Computed values

MACE-MPA-0 (machine-learned potential) predicts that cubic Ga12Mn (space group Im-3, cubic) has a longitudinal speed of sound in a polycrystal of 3.416 km/s, a transverse speed of sound in a polycrystal of 1.697 km/s and an elastic Debye temperature of 218.0 K.
DFT (PBEsol) predicts that monoclinic Co3RbO6 (space group C2/m, monoclinic) has a longitudinal speed of sound in a polycrystal of 5.112 km/s, a transverse speed of sound in a polycrystal of 2.711 km/s and an elastic Debye temperature of 380.6 K.
DFT (PBEsol) gives cubic SnSrO3 (space group Pm-3m, cubic) a longitudinal speed of sound in a polycrystal of 6.706 km/s, a transverse speed of sound in a polycrystal of 3.869 km/s and an elastic Debye temperature of 538.6 K.
DFT (PBEsol) gives tetragonal SnAl4SiTe2 (space group I-4, tetragonal) a longitudinal speed of sound in a polycrystal of 4.752 km/s, a transverse speed of sound in a polycrystal of 2.620 km/s and an elastic Debye temperature of 286.1 K.
DFT (PBEsol) predicts that orthorhombic RuNi3Sr2Ge4 (space group C222, orthorhombic) (remark: doubtful: it relaxed to a cell whose proportions differ from the given one's by over 8%) has a longitudinal speed of sound in a polycrystal of 4.631 km/s, a transverse speed of sound in a polycrystal of 2.657 km/s and an elastic Debye temperature of 337.6 K.
DFT (PBEsol) gives tetragonal AlWMoTa (space group I4/mmm, tetragonal) a longitudinal speed of sound in a polycrystal of 4.785 km/s, a transverse speed of sound in a polycrystal of 2.224 km/s and an elastic Debye temperature of 296.1 K.
SevenNet-l3i5 (machine-learned potential) predicts that CsCl-type H4NCl (space group P-43m, cubic) has a longitudinal speed of sound in a polycrystal of 5.185 km/s, a transverse speed of sound in a polycrystal of 2.708 km/s and an elastic Debye temperature of 423.1 K. Measurements on H4NCl (solid, Pm-3m) find a Debye temperature of 278 K (from elastic constants, counted per ion, not per atom).
hybrid DFT (HSE06) predicts that tetragonal GaAlY4Ca2O2 (space group I4/mmm, tetragonal) has a longitudinal speed of sound in a polycrystal of 5.908 km/s, a transverse speed of sound in a polycrystal of 3.614 km/s and an elastic Debye temperature of 430.3 K.
GAM predicts that cubic CuBe3S4 (space group P-43m, cubic) has a longitudinal speed of sound in a polycrystal of 6.407 km/s, a transverse speed of sound in a polycrystal of 3.096 km/s and an elastic Debye temperature of 412.6 K.
PET-OMAD-S (machine-learned potential) gives TiRhAs (space group F-43m) a longitudinal speed of sound in a polycrystal of 5.741 km/s, a transverse speed of sound in a polycrystal of 2.723 km/s and an elastic Debye temperature of 358.1 K.
DFT (PBEsol) gives tetragonal Ni4RhPd3As2P2 (space group I4mm, tetragonal) a longitudinal speed of sound in a polycrystal of 4.930 km/s, a transverse speed of sound in a polycrystal of 1.664 km/s and an elastic Debye temperature of 240.2 K.
MACE-MPA-0 (machine-learned potential) gives cubic AlFeMnW (space group F-43m, cubic) a longitudinal speed of sound in a polycrystal of 5.638 km/s, a transverse speed of sound in a polycrystal of 2.876 km/s and an elastic Debye temperature of 410.9 K.
MACE-MPA-0 (machine-learned potential) gives CrAl12 (space group Im-3) a longitudinal speed of sound in a polycrystal of 6.753 km/s, a transverse speed of sound in a polycrystal of 3.706 km/s and an elastic Debye temperature of 487.6 K.
DFT (PBEsol) predicts that tetragonal CuNi4 (space group I4/mmm, tetragonal) has a longitudinal speed of sound in a polycrystal of 6.053 km/s, a transverse speed of sound in a polycrystal of 3.188 km/s and an elastic Debye temperature of 484.0 K.
DFT (r2SCAN) gives orthorhombic NiRh3 (space group Fmmm, orthorhombic) a longitudinal speed of sound in a polycrystal of 6.112 km/s, a transverse speed of sound in a polycrystal of 3.391 km/s and an elastic Debye temperature of 477.5 K.
PET-OMat-S (machine-learned potential) predicts that RhCo3 (space group Pm-3m) has a longitudinal speed of sound in a polycrystal of 4.894 km/s, a transverse speed of sound in a polycrystal of 2.975 km/s and an elastic Debye temperature of 428.9 K.
PET-OMat-S (machine-learned potential) gives monoclinic SnGe3CSi7 (space group Cm, monoclinic) a longitudinal speed of sound in a polycrystal of 6.099 km/s, a transverse speed of sound in a polycrystal of 3.500 km/s and an elastic Debye temperature of 424.3 K.
DFT (PBEsol) predicts that Y6MgZn3Ga2 (space group Cm) has a longitudinal speed of sound in a polycrystal of 4.519 km/s, a transverse speed of sound in a polycrystal of 2.549 km/s and an elastic Debye temperature of 299.1 K.
DFT (LDA) gives Cs4BeAsP (space group R3m) a longitudinal speed of sound in a polycrystal of 2.587 km/s, a transverse speed of sound in a polycrystal of 1.344 km/s and an elastic Debye temperature of 133.6 K.
DFT (PBEsol) predicts that Sc4CSe2S (space group Cmmm) has a longitudinal speed of sound in a polycrystal of 6.529 km/s, a transverse speed of sound in a polycrystal of 3.852 km/s and an elastic Debye temperature of 490.8 K.
DFT (PBEsol) gives trigonal Ga2AlCu3Te6 (space group P31m, trigonal) a longitudinal speed of sound in a polycrystal of 3.676 km/s, a transverse speed of sound in a polycrystal of 1.759 km/s and an elastic Debye temperature of 196.4 K.
MACE-MPA-0 (machine-learned potential) gives cubic Ba2NaO6I (space group Fm-3m, cubic) a longitudinal speed of sound in a polycrystal of 4.850 km/s, a transverse speed of sound in a polycrystal of 2.874 km/s and an elastic Debye temperature of 382.7 K.
DFT (PBEsol) predicts that rhombohedral Ir3CoLa2 (space group R-3m, rhombohedral) has a longitudinal speed of sound in a polycrystal of 4.267 km/s, a transverse speed of sound in a polycrystal of 2.058 km/s and an elastic Debye temperature of 264.0 K.
DFT (PBEsol) gives monoclinic CoRh4 (space group C2/m, monoclinic) a longitudinal speed of sound in a polycrystal of 6.415 km/s, a transverse speed of sound in a polycrystal of 3.678 km/s and an elastic Debye temperature of 517.3 K.
DFT (PBEsol) predicts that orthorhombic Ni4ZrHf2Ge2Si2 (space group Imm2, orthorhombic) has a longitudinal speed of sound in a polycrystal of 5.878 km/s, a transverse speed of sound in a polycrystal of 3.404 km/s and an elastic Debye temperature of 465.2 K.
DFT (PBEsol) predicts that monoclinic InAlScYN4 (space group Cm, monoclinic) has a longitudinal speed of sound in a polycrystal of 7.686 km/s, a transverse speed of sound in a polycrystal of 4.482 km/s and an elastic Debye temperature of 653.4 K.
DFT (PBEsol) gives monoclinic NbTa3N4O4 (space group C2, monoclinic) a longitudinal speed of sound in a polycrystal of 6.138 km/s, a transverse speed of sound in a polycrystal of 2.937 km/s and an elastic Debye temperature of 417.8 K.
DFT (PBEsol) gives monoclinic Al2GaInB2Sb6 (space group C2, monoclinic) a longitudinal speed of sound in a polycrystal of 4.402 km/s, a transverse speed of sound in a polycrystal of 2.434 km/s and an elastic Debye temperature of 273.3 K.
DFT (PBEsol) predicts that Ga3Al2P3Sb2 (space group Imm2) has a longitudinal speed of sound in a polycrystal of 5.370 km/s, a transverse speed of sound in a polycrystal of 3.071 km/s and an elastic Debye temperature of 355.8 K.
MACE-MPA-0 (machine-learned potential) predicts that cubic AlMnCrTi (space group F-43m, cubic) has a longitudinal speed of sound in a polycrystal of 6.527 km/s, a transverse speed of sound in a polycrystal of 3.891 km/s and an elastic Debye temperature of 538.0 K.
DFT (r2SCAN) predicts that monoclinic ZnCd3STe2Se (space group Pm, monoclinic) has a longitudinal speed of sound in a polycrystal of 3.575 km/s, a transverse speed of sound in a polycrystal of 1.751 km/s and an elastic Debye temperature of 190.1 K.
DFT (PBEsol) predicts that half-Heusler TiIrAs (space group F-43m) has a longitudinal speed of sound in a polycrystal of 5.164 km/s, a transverse speed of sound in a polycrystal of 2.538 km/s and an elastic Debye temperature of 330.6 K.